First-principles data

Within DFT-HSE06, scandium cadmium oxide (Sc2CdO4) (No. 160) is found to have a theoretical density of 4.722 g/cm^3, an average nearest-neighbour interatomic distance of 2.093 Å, a lattice parameter a of 3.435 Å, a c lattice constant of 27.49 Å and an average distance from the Cd site to its 4 nearest neighbors of 2.181 Å.

Be2Cd3STe4 (No. 44) (pressure: 6 GPa) was studied in DFT-r2SCAN, where its lowest optical phonon frequency at Γ (imaginary shown as negative) equals 16.38 cm⁻¹, its mean clamped-ion dielectric constant equals 7.333 and its long-wavelength refractive index n_∞ averaged over polarisation directions equals 2.708.